Simulation summary

When CoTi2O4 (Fd-3m) is calculated with MACE-MPA-0 (machine-learned potential), the B0 is 163 GPa.
When Cs2GeMgS4 (I-42m, #121) is calculated with PET-MAD-S 1.6 (machine-learned potential), the B0 is 26 GPa.
When RhFeP2 (P21/m) is calculated with PET-OMat-S (machine-learned potential), the B0 is 198 GPa.
When Ba3Fe2MgO9 (P-3m1, #164) is calculated with PET-OMat-S (machine-learned potential), the B0 is 99 GPa.
We ran PBEsol on FeInY (C2/m, #12) and found that its B0 is 85 GPa.
When Fe2InTi (P4/mmm, #123) is calculated with PBEsol, the B0 is 175 GPa.
We ran HISS on MgSe4Zn3 (P-43m, #215) and found that its B0 is 63 GPa.
We ran rVV10 on TlCrO2Cl2 (Pmm2) (spins ferromagnetic) and found that its B0 is 38 GPa.
We ran r2SCAN on Ir7Ni (Fm-3m, #225) and found that its B0 is 353 GPa.
When As2STe2 (R-3m, #166) is calculated with rev-vdW-DF2, the B0 is 37 GPa.
We ran PET-OMAD-S+D3(BJ) (machine-learned potential) on LuAlCl6 (C2) and found that its B0 is 15 GPa.
We ran PBEsol on PtSbSr (P63/mmc, #194) and found that its B0 is 68 GPa.
When C3Nb2W2 (C2/m, #12) is calculated with MACE-MPA-0 (machine-learned potential), the B0 is 252 GPa.
We ran vdW-DF2 on SnGeO4 (I-4) and found that its B0 is 20 GPa.
When Ag4Te4Zr (I-42m, #121) is calculated with PET-OMat-S (machine-learned potential), the B0 is 34 GPa.
When Ba2CdSrTe4 (P2/m, #10) is calculated with PBEsol, the B0 is 36 GPa.